Calculated properties

Sr6Au2P in Pnnm | r2SCAN | V_zz at the Au nucleus 9.56 ×10²¹ V/m² | (V_xx − V_yy)/V_zz at the Au site 0.33 | absolute value of the nuclear quadrupole coupling constant of gold 126 MHz | highest ν_NQR(Au) 64.4 MHz
LaPdScSe3 in P21/m, holes | r2SCAN with spin–orbit coupling (remark: The undoped crystal's own electrons and holes change the coefficient by 10 μV/K or more up to 10²⁰ per cm³ at 300 K, up to 10²⁰ at 600 K and up to 10²⁰ at 900 K, and the second set's often at heavier doping and lower temperature too. Those values, of which some even have their sign reversed, hang on the overlap, and on giving electrons and holes the same relaxation time. r2SCAN can close a real gap. HSE06 gives these bands a gap of 0.21 eV) | Seebeck coefficient (1e+21 cm⁻³ doping, 300 K) 4 μV K⁻¹